triclinic Ca16Hf15TeO48 (P-1, #2)
functional: DFT (PBEsol)
magnetic moment: 0.00 μB per atom

orthorhombic V5Ni2Si (Pmm2, #25)
functional: r2SCAN meta-GGA
magnetic moment: 0.00 μB per atom

triclinic Ba7SrBi4Rh3IrO20 (P1, #1)
functional: r2SCAN+rVV10
magnetic moment: 0.00 μB per atom

BaGeSiO5 (Pna21)
functional: HSE06 hybrid DFT
magnetic moment: 0.00 μB per atom

orthorhombic Zr4CAs (Cmc21, #36)
functional: r2SCAN meta-GGA
magnetic moment: 0.00 μB per atom

rhombohedral AgPaO3 (R-3c, #167)
functional: r2SCAN+rVV10
magnetic moment: 0.00 μB per atom

Sc6B8NF (R3m)
functional: r2SCAN meta-GGA
remark: the magnetic order is undecided
magnetic moment: 0.02 μB per atom

Ba2AgScO4 (P4/mmm)
functional: r2SCAN meta-GGA
magnetic moment: 0.00 μB per atom

monoclinic NiTh2S4 (P21, #4)
functional: r2SCAN meta-GGA
magnetic moment: 0.00 μB per atom

orthorhombic Hf6N (Pmma, #51)
functional: r2SCAN meta-GGA
magnetic moment: 0.00 μB per atom

monoclinic SrCa2GeSe2S2 (Cm, #8)
functional: r2SCAN+rVV10
magnetic moment: 0.00 μB per atom

tetragonal TbFeSi (P4/nmm, #129)
functional: DFT (PBEsol)
remark: 4f moments left out
magnetic moment: 0.00 μB per atom
observed: saturation moment per atom = 1.37 μB (PbFCl type)

monoclinic Lu3ScO6 (C2/m, #12)
functional: r2SCAN meta-GGA
magnetic moment: 0.00 μB per atom

rhombohedral RhCu3H (R3m, #160)
functional: r2SCAN meta-GGA
magnetic moment: 0.00 μB per atom

tetragonal Lu2Si2O7 (P41212, #92)
functional: r2SCAN meta-GGA
magnetic moment: 0.00 μB per atom

orthorhombic La2MgSi2 (Cmmm, #65)
functional: r2SCAN meta-GGA
magnetic moment: 0.00 μB per atom

tetragonal W2AlSi3 (P4mm, #99)
functional: r2SCAN meta-GGA
magnetic moment: 0.00 μB per atom

trigonal Hf3InB4Bi (P3m1, #156)
functional: r2SCAN meta-GGA
magnetic moment: 0.00 μB per atom

U3Hf5C8 (C2/m)
functional: DFT (PBEsol)
magnetic moment: 0.00 μB per atom

MnSb2O4 (P42/mbc)
functional: r2SCAN+U
magnetic moment: 0.00 μB per atom

Pt2Sb3 (R-3)
functional: r2SCAN meta-GGA
magnetic moment: 0.00 μB per atom

NdOBr (P4/nmm)
functional: r2SCAN+rVV10
remark: 4f moments left out
magnetic moment: 0.00 μB per atom

orthorhombic GeSi4H2 (Cmcm, #63)
functional: r2SCAN+D4
magnetic moment: 0.00 μB per atom

rhombohedral CaSmHf3N5 (R3m, #160)
functional: r2SCAN meta-GGA
remark: 4f moments left out
magnetic moment: 0.00 μB per atom

AlB2-type MgB2 (P6/mmm, #191)
functional: revTPSS
magnetic moment: 0.00 μB per atom

D03 TbMg3
functional: r2SCAN meta-GGA
remark: 4f moments left out
magnetic moment: 0.00 μB per atom

eta-Hf4Co2N
functional: r2SCAN meta-GGA
magnetic moment: 0.00 μB per atom

orthorhombic NaAlThO4 (Pnma, #62)
functional: HSE06 hybrid DFT
magnetic moment: 0.00 μB per atom

cubic Bi2Zr2O7 (Fd-3m, #227)
functional: HSEsol
magnetic moment: 0.00 μB per atom

rhombohedral CeThSb2 (R-3m, #166)
functional: r2SCAN meta-GGA
remark: the magnetic order is undecided
magnetic moment: 0.00 μB per atom

rhombohedral Sr3SnSeS3 (R3m, #160)
functional: r2SCAN meta-GGA
magnetic moment: 0.00 μB per atom

hexagonal Mg4PoSe3 (P-6m2, #187)
functional: r2SCAN+rVV10
magnetic moment: 0.00 μB per atom